Formula	Space group	Method	Elastic constant C44 [GPa]	Poisson's ratio (Hill average)	Vickers hardness (empirical estimate) [GPa]	Longitudinal speed of sound in a polycrystal [km/s]	Transverse speed of sound in a polycrystal [km/s]	Elastic Debye temperature [K]
Al6PAs5	P3m1	SevenNet-l3i5 (machine-learned potential)	28.49	0.294	4.928	5.729	3.093	361.3